1. SnSi7C8 (P3m1): HSE06@PBE calculated bandgap 1.8 eV
2. SnGeO4 (No. 31), +1% [100] uniaxial strain: GLLB-SC calculated minimum direct energy gap 2.459 eV